r2SCAN with half a core hole predicts that an O atom (neighbours Ga at 1.89 Å (which has 4 O), Zn at 1.93 Å (4 O), In at 2.07 Å (6 O)) in amorphous indium gallium zinc oxide with an atomic ratio of In:Ga:Zn = 1:3:6 (defect-free, quenched sample 5, 1 eV broadening, energy scale calibrated to ZnO's measured peak) (remark: not checked against measurements; a learned potential made the glass) has a peak cross-section of the O K-edge absorption (1st of 3 peaks) of 1.11 Mb, a peak cross-section of the O K-edge absorption (2nd of 3 peaks) of 0.90 Mb and a peak cross-section of the O K-edge absorption (3rd of 3 peaks) of 0.72 Mb.